Calculated properties

bare Mo(110), reaction Hf(NMe2)4 → C8H23HfN4* + H* (by C-H scission; Hf(NMe2)4 = tetrakis(dimethylamido)hafnium) at a full inhibitor layer of bis(dimethylamino)dimethylsilane (bound by SiMe2(NMe2)2 → SiC6H17N2* + ½ H2; 2.0 per nm²), 1.54 nm² cell, gas at 10 Pa by transition-state theory on r²SCAN+rVV10 (remark: not checked against measurements; a product has no bond to the surface, and might desorb; an unconfirmed saddle; the inhibitors move aside, over an unknown barrier; with estimated vibrations) => log10(k_rev/s⁻¹) at 250 °C 4.9
bare TiN(100), reaction [C4H9S]* + WCl5 → Cl* + [C4H9S]WCl4 at a full inhibitor layer of butanethiol (bound by BuSH → C4H9S* + ½ H2; 5.6 per nm²), 1.78 nm² cell, gas at 10 Pa by transition-state theory on optB88-vdW//r²SCAN+rVV10 (remark: not checked against measurements; from a constrained structure, not a true saddle; in the adsorbed product the ligand only bridges to the surface; other bonds change too; the reference layer relaxed to a lower form; the top may be a constrained point on the way into the layer; with estimated vibrations) => log10(k_rev/s⁻¹) at 400 °C 1.2
amorphous SiO2 with 4.1 OH/nm², reaction [C4H9O3P]H* + Mo(NtBu)2(NMe2)2 → [C4H9O3P]Mo(NtBu)2(NMe2)* + HNMe2 (Mo(NtBu)2(NMe2)2 = bis(tert-butylimido)bis(dimethylamido)molybdenum) at a full inhibitor layer of butylphosphonic acid (bound by BuPO3H2 + OH* → PC4H10O3* + H2O; 3.4 per nm²), less one molecule per cell,, lateral cell area 1.45 nm², under 10 Pa of gas by transition-state theory on optB88-vdW//r²SCAN+rVV10 (remark: not checked against measurements; a chelated product may be lower; a lower path may exist; from a constrained structure, not a true saddle; one patch of a glass that a learned potential made; the slab has a lower form; the top may be a constrained point on the way into the layer; with estimated vibrations) => log10(k_rev/s⁻¹) at 250 °C 0.1
clean (111) facet of Cu, reaction HfCpCl3 → HfCl3* + C5H5* (HfCpCl3 = trichloro(cyclopentadienyl)hafnium) at a full inhibitor layer of acetylacetone (enol) (bound by Hacac → C5H7O2* + ½ H2; 2.7 per nm²), lateral cell area 1.48 nm², under 10 Pa of gas by transition-state theory on rev-vdW-DF2//r²SCAN+rVV10 (remark: not checked against measurements; from a constrained structure, not a true saddle; includes a rearrangement of the surface; the inhibitors move aside, over an unknown barrier; with estimated vibrations) => log10(k_rev/s⁻¹) at 250 °C -1.8
clean (110) facet of W, reaction Ru(EtCp)2 → C14H17Ru* + H* (by C-H scission; Ru(EtCp)2 = bis(ethylcyclopentadienyl)ruthenium), lateral cell area 1.13 nm², under 10 Pa of gas by transition-state theory on optB88-vdW//r²SCAN+rVV10 (remark: r2SCAN+rVV10 missed its lab check on sticking probabilities; crowded by its periodic images) => log10(k_rev/s⁻¹) at 250 °C 4.4, lg of the reactive collision probability at the surface at 250 °C 0.0
a-Si3N4 surface bearing 4.3 NH2 groups and 4.3 NH groups per nm², reaction NH2* + FC6H4NH2 → C6H5FN* + NH3, lateral cell area 1.16 nm², under 10 Pa of gas by transition-state theory on HSE06-D3(BJ)//r²SCAN+rVV10 (remark: r2SCAN+rVV10 missed its lab check on sticking probabilities; its edge-sharing tetrahedra may be unusually reactive; one patch of a glass that a learned potential made; the slab has a lower form; with estimated vibrations) => log10(k_rev/s⁻¹) at 250 °C -3.6, lg of the reactive collision probability at the surface at 250 °C -14.1
amorphous Al2O3 with 7.2 OH/nm², reaction O-H* + MoCl5 → O-MoCl4* + HCl at a full inhibitor layer of acetylacetone (enol) (bound by Hacac + OH* → C5H7O2* + H2O; 3.6 per nm²), lateral cell area 1.11 nm², under 10 Pa of gas by transition-state theory on r²SCAN+rVV10 (remark: not checked against measurements; a surface atom is drawn up, over an unknown barrier; an unconfirmed saddle; one patch of a glass that a learned potential made; the slab has a lower form; with estimated vibrations) => log10(k_rev/s⁻¹) at 400 °C 1.9, lg of the reactive collision probability at the surface at 400 °C -14.9
clean (0001) facet of Ru, reaction HfCpCl3 → Hf(C5H5)Cl2* + Cl* (HfCpCl3 = trichloro(cyclopentadienyl)hafnium) at a full inhibitor layer of aniline (bound by aniline → C6H6N* + ½ H2; 1.9 per nm²), less one molecule per cell,, lateral cell area 1.57 nm², under 10 Pa of gas by transition-state theory on optB88-vdW//r²SCAN+rVV10 (remark: not checked against measurements; an unconfirmed saddle; with estimated vibrations) => log10(k_rev/s⁻¹) at 250 °C 9.7, lg(r_f / s⁻¹) per site, reverse reaction excluded, T = 250 °C 4.1